interstitial hydrogen in amorphous indium silicon oxide (In:Si = 5:1), site-averaged / HSE06 (relaxed in HSE06) (remark: a learned potential made the glass; not checked against measurements; the RPA puts such levels lower in energy) / transition level below conduction band (+1/-1, counting only the hydride at -1): -1.04 eV
N dopant at the O site of amorphous In-Zn-O with cation ratio In:Zn = 5:1, at an O site with original In–O bond lengths of 2.04, 2.07 and 2.11 Å / HSE06 (remark: a learned potential made the glass; not checked against measurements, and a related check on crystals missed; a single hole may be bound too weakly; one site in one model; includes a lasting rearrangement of the glass) / transition level below conduction band (0/-1): -0.10 eV / transition level above valence band (0/-1): 1.95 eV
F dopant at the O site of amorphous Ga-Zn-O with cation ratio Ga:Zn = 1:5, O site, original bond lengths 1.87 Å (Ga) and 2.02, 2.03, 2.12 Å (Zn) / DD-PBE0 (remark: a learned potential made the glass; not checked against measurements; one site in one model; one of its charges may have a lower form; the ion has left its site, so it's more like an interstitial near a neutral vacancy; includes a lasting rearrangement of the glass) / transition level below conduction band (+1/-1): -0.19 eV
oxygen interstitial in low-density a-InGaZnO₄ with a density of 5.53 g cm⁻³, site whose q = 0 relaxed structure is a peroxide, cation distances 1.96 Å (Zn) and 2.13 Å (In) for one O, 2.18, 2.24 and 2.33 Å (all In) for the other / HISS (remark: a learned potential made the glass; not checked against measurements, and a related check on crystals missed; one site in one model; includes a lasting rearrangement of the glass) / transition level below conduction band (0/-2): 1.28 eV / transition level above valence band (0/-2): 2.17 eV
O_i defect in amorphous In-Ga-Zn oxide, cation ratio In:Ga:Zn = 4:1:1, where the defect of charge 0 is a peroxide species, first O coordinated to Zn at 2.01 Å and In at 2.21 and 2.65 Å, second to In at 2.20 and 2.26 Å / HSE06 (relaxed in HSE06) (remark: a learned potential made the glass; not checked against measurements, and a related check on crystals missed; the RPA puts such levels lower in energy; one site in one model; includes a lasting rearrangement of the glass) / transition level below conduction band (0/-2): 0.45 eV
N dopant at the O site of amorphous Ga-Zn-O with cation ratio Ga:Zn = 1:2, site-averaged / DD-PBE0 (remark: a learned potential made the glass; not checked against measurements, and a related check on crystals missed; a single hole may be bound too weakly) / transition level below conduction band (+1/0): 1.92 eV / transition level below conduction band (0/-1): 1.62 eV / transition level above valence band (+1/0): 2.06 eV / transition level above valence band (0/-1): 2.37 eV